{"compound": "C17H18N2S2", "space_group": "P-1", "method": "r2SCAN+rVV10", "splitting of the top two valence bands [eV]": 0.03}
{"compound": "Ba5Sb2OSe", "space_group": "P4/mmm", "method": "r2SCAN+rVV10", "splitting of the top two valence bands [eV]": 0.00}
{"compound": "Ba4BiInO8", "space_group": "Cmmm", "method": "r²SCAN", "splitting of the top two valence bands [eV]": 0.14}
{"compound": "Fr2NaBiI6", "space_group": "Fm-3m", "method": "r2SCAN+rVV10", "splitting of the top two valence bands [eV]": 0.00}
{"compound": "Cu2ZnSiTe2Se2", "space_group": "Fmm2", "method": "r²SCAN", "splitting of the top two valence bands [eV]": 0.14}
{"compound": "BaCuSb", "space_group": "I4_1md", "method": "r2SCAN+rVV10", "splitting of the top two valence bands [eV]": 0.22}
{"compound": "CaZn2WN4", "space_group": "Pmn2_1", "method": "r²SCAN", "splitting of the top two valence bands [eV]": 0.14}
{"compound": "Tl2RhF5", "space_group": "C2/c", "method": "r²SCAN", "splitting of the top two valence bands [eV]": 0.02}
{"compound": "Bi2Cu2ZrO4S2", "space_group": "I4/mmm", "method": "r²SCAN", "splitting of the top two valence bands [eV]": 0.44}
{"compound": "CaMg3GeN4", "space_group": "Cm", "method": "r²SCAN", "splitting of the top two valence bands [eV]": 0.29}
{"compound": "ordered W0.25Mo0.75Se2", "space_group": "P-6m2", "method": "r2SCAN+rVV10", "splitting of the top two valence bands [eV]": 0.07}
{"compound": "AuAsOS", "space_group": "P2_1", "method": "r²SCAN", "splitting of the top two valence bands [eV]": 0.34}
{"compound": "K2SnP2O7", "space_group": "P21/c", "method": "r²SCAN", "splitting of the top two valence bands [eV]": 0.00}
{"compound": "Sr6TeSe5", "space_group": "C2/m", "method": "r2SCAN+rVV10", "splitting of the top two valence bands [eV]": 0.00}
{"compound": "BaSrMgSbAs", "space_group": "Cmc2_1", "method": "r2SCAN+rVV10", "splitting of the top two valence bands [eV]": 0.21}
{"compound": "C20H18Cl4N8Pd2", "space_group": "P-1", "method": "r2SCAN+rVV10", "splitting of the top two valence bands [eV]": 0.04}